LDA on r²SCAN+rVV10 geometries predicts that a polar Pca2_1 Hf₀.₅Zr₀.₅O₂(001) slab between the Ti faces of two TiN(111) electrodes shorted together (8 cation planes thick, ordered alloy, rock-salt TiN strained to fit the film, abrupt single-domain model, polarization counted from cubic fluorite, with La in place of all the outermost cations and 1/2 O removed for each outermost cation at its top interface, polarized away from the top interface) (remark: not checked against measurements; the film became distorted at an interface; the reference film became distorted at an interface) has a ΔΦ_Bn (top interface, vs. stoichiometric interface) of 0.78 eV. RPBE on r²SCAN+rVV10 geometries predicts that a polar Pca2_1 Hf₀.₅Zr₀.₅O₂(001) slab between the (110) faces of two tungsten electrodes shorted together (8 cation planes thick, ordered alloy, bcc W strained to fit the film, abrupt single-domain model, polarization counted from cubic fluorite, with Sr in place of all the outermost cations and 1 O removed for each outermost cation at its top interface, polarized toward the top interface) (remark: not checked against measurements; the film became distorted at an interface) has a ΔΦ_Bn (top interface, vs. stoichiometric interface) of 0.58 eV. RPBE on r²SCAN+rVV10 geometries gives a wurtzite-phase Al₀.₆₇Sc₀.₃₃N(0001) layer between two molybdenum (110) contacts held at the same potential (8 cation planes thick, ordered alloy with zigzag chains of the rarer cation, bcc Mo strained to fit the film, single domain, with Ga in place of all the outermost cations at its top interface, polarized away from the top interface) (remark: not checked against measurements; an interface reacted) a ΔΦ_Bn (top interface, vs. stoichiometric interface) of -0.38 eV. PBEsol on r²SCAN+rVV10 geometries predicts that a polar Pca2_1 ZrO₂(111) slab between the (0001) faces of two ruthenium electrodes shorted together (6 cation planes thick, hcp Ru strained to fit the film, abrupt single-domain model, polarization counted from cubic fluorite, with 1/2 O removed for each outermost cation at its top interface, polarized away from the top interface) (remark: not checked against measurements) has a ΔΦ_Bn (top interface, vs. stoichiometric interface) of -0.19 eV. r²SCAN+rVV10 gives a shorted Hf₀.₅Zr₀.₅O₂ FeCAP (Pca21 phase, (001) orientation) with RuAl(110) on both sides (8 cation planes thick, ordered alloy, CsCl-type RuAl strained to fit the film, abrupt single-domain model, polarization counted from cubic fluorite, with 1/2 O added and 1/2 H added for each outermost cation at its top interface, polarized away from the top interface) (remark: not checked against measurements) a ΔΦ_Bn (top interface, vs. stoichiometric interface) of -0.02 eV. LDA on r²SCAN+rVV10 geometries predicts that a polar Pca2_1 Hf₀.₅Zr₀.₅O₂(001) slab between the Ta faces of two TaN(111) electrodes shorted together (8 cation planes thick, ordered alloy, rock-salt TaN strained to fit the film, abrupt single-domain model, polarization counted from cubic fluorite, with 1 O removed for each outermost cation at its top interface, polarized away from the top interface) (remark: not checked against measurements; an electrode reconstructed in the reference capacitor) has a ΔΦ_Bn (top interface, vs. stoichiometric interface) of 0.42 eV.